When the cubic neodymium phosphide(111) surface [No. 225] (top layer a half layer of P, then Nd) is calculated with r2SCAN, the work function φ is 5.12 eV.